Simulation summary

Task: estimate the HISS result for Al on Hf's site near the interface of amorphous HfO2 on amorphous Al2O3 (5.5 Å into the amorphous HfO2 from interface 2, at a site bonded to 6 O) (remark: one site in one model; shallow levels aren't counted).
Answer: stable charge with the Fermi level at the VBM of amorphous HfO2 1 e and stable charge with the Fermi level at the CBM of amorphous HfO2 -1 e